Calculations on an As atom occupying a Sb lattice site (5-fold site) in La2PtNi4Sb3 (C222) (1 out of 9) with SOGGA yield a D(E) averaged from about 0.4 eV below to about 0.4 eV above EF of 0.739 states/eV per atom.